First-principles data

crystal & case & functional & remark & highest occupied state of the slab's upper half relative to the vacuum level [eV] & local LUMO energy in the slab's upper half (vacuum level as zero) [eV] \\
\hline
a rearranged form of amorphous Si3N4 with NH2 and NH, after replacing 2.6 NH2 per nm² by Cl & 1.16 nm² cell & HSE06//r²SCAN+rVV10 & one patch of a glass that a learned potential made & -6.61 & -1.30 \\